DFT results

Calculations on a neutral aluminum-site vacancy (V_Al) in a sheet of NaAlP₂Se₆ (40-atom cell, from the pure elements) with PBEsol (remark: doubtful) yield an energy of formation of 4.9 eV.